{"compound": "step in which adsorbed AlH(CH3)2F and adsorbed TaF4 react to give adsorbed Al(CH3)2F and adsorbed TaHF4 on Al-terminated Al3Ta(110)", "method": "RPBE//rev-vdW-DF2", "remark": "this method puts whole depositions too far uphill", "reaction energy (each species adsorbed separately) [eV]": 0.20}